First-principles data

tetragonal Zr2Co2Pd (No. 127) by r²SCAN → density of electronic states at εF 0.60 per eV per atom
rhombohedral NaCmSe2 (No. 166) by r2SCAN+rVV10 → Cm–Se nearest-neighbor distance 2.92 Å, nearest-neighbour Na–Se distance 3.02 Å
hexagonal Ir3Zn4 (No. 176) by r²SCAN → occupation n_5d per Ir atom 8.3, centroid of the occupied Ir 5d PDOS (EF = 0) -2.66 eV, occupation n_3d per Zn atom 10, centroid of the occupied Zn 3d PDOS (EF = 0) -7.27 eV
Cs2InSn2Br7 (I4/mmm) by r2SCAN+rVV10 → V/N 40 Å³ per atom
Ti5Zn2In (I4/mmm) by r²SCAN → Ti 3d PDOS at EF (states/eV/Ti atom) 0.76, Zn 3d PDOS at EF (states/eV/Zn atom) 0.011, In 5s PDOS at EF (states/eV/In atom) 0.012, In 5p PDOS at EF (states/eV/In atom) 0.23
tetragonal YSc2PdO (No. 123) by r²SCAN → ρ × λ (worst axis) 16.4 ×10⁻¹⁶ Ω m², transport spin polarization Pt 16 %
orthorhombic Ba2CaBi2 (No. 72) by r2SCAN+rVV10 → ratio of bulk modulus to shear modulus 2.38, longitudinal acoustic velocity 2.76 km s⁻¹, shear wave velocity 1.43 km s⁻¹, vm 1.60 km s⁻¹, characteristic Debye temperature Θ 136 K, κ_min 0.25 W m-1 K-1
monoclinic TlAg3Cl2F6 (No. 12) by HSE → theoretical energy gap 0.7 eV